DFT results

With PBEsol, we obtain for C4Nb3Zr (Pmmm, orthorhombic) a mean atomic volume of 11.4 Å³ per atom.
With PBEsol, we obtain for AsBa2Ca4P2Sb (I4mm, tetragonal) a calculated minimum direct band gap of 1.814 eV.